Calculated properties

Q: What does LDA give for intermetallic PdNi [#166] (initially CuPt-type)?
A: The net spin moment is 0.50 μB per atom.

Q: What does PBEsol give for the chromium molybdenum oxide Cr2MoO9 [#65]?
A: The net spin moment is 0.02 μB per atom.